Task: estimate the rev-vdW-DF2 result for trigonal Ga4TeSeS2 (P3m1, trigonal) (2/2 SL).
Answer: E_form -0.5 eV/atom

Task: estimate the PBEsol result for monoclinic K4Sn4As2SbP (Cm, monoclinic).
Answer: E_form -0.4 eV/atom

Task: estimate the v2-sregTM result for a nanosheet of Te2As2S (bilayer, parallel stacking, Te over S).
Answer: electron affinity (EA) 4.0 eV

Task: estimate the r2SCAN result for orthorhombic CuInSeS (Pmm2, orthorhombic) (1/1 SL).
Answer: E_form -0.6 eV/atom